Simulation summary

compound & symmetry & method & remark & result \\
\hline
Ti5Ge3C & P63/mcm & DFT (r2SCAN) & - & net spin moment 0.0 μ_B/atom \\
PtLaSb & No. 216 & r2SCAN+rVV10 & - & formation energy -1.3 eV per atom \\
TlZnScTe3 & R3m & hybrid DFT (HSE06) & - & calculated minimum direct band gap 1.52 eV \\
FeLiSe2 & No. 160 & r2SCAN+rVV10 & - & calculated density 4.04 g/cm³; cohesive energy E_c 3.64 eV per atom \\
tetragonal Ba2CuTeO6 & I4/m & DFT-PBE & - & calculated density 6.56 g/cm³; ΔE vs. competing phases 28 meV per atom; cohesive energy E_c 4.58 eV per atom \\
CdAuF7 & P-1 & DFT (r2SCAN) & - & ΔE for F2 release 1.29 eV per molecule; first-step weight loss due to F2 release 8.6 % \\
InAu5K3 & No. 74 & DFT-PBE & - & calculated density 8.31 g/cm³; ΔE vs. competing phases -4 meV per atom; cohesive energy E_c 2.57 eV per atom; DOS at E_F 0.29 per eV per atom \\
V5Na3O12 & No. 15 & DFT (r2SCAN) & the magnetic order is undecided & highest magnetic moment on any atom 1.34 μ_B; spontaneous magnetization 0.17 T; E(lowest non-FM order) − E(FM) 0.0 meV per magnetic atom \\
Zr6CoAl2 & P-62m & DFT (r2SCAN) & the magnetic order is undecided & highest magnetic moment on any atom 0.11 μ_B; spontaneous magnetization 0.08 T; abs(P(E_F)) 12 %; E(lowest non-FM order) − E(FM) 2 meV per magnetic atom \\
Ag2CsSb2 & No. 123 & DFT (r2SCAN) & - & net spin moment 0.0 μ_B/atom \\
Cd2SiTe4 & I-42m & HSEsol & - & calculated energy gap 2.3 eV \\
NbO2I & No. 62 & r2SCAN+rVV10 & - & shear modulus μ 29 GPa; E-modulus 72 GPa \\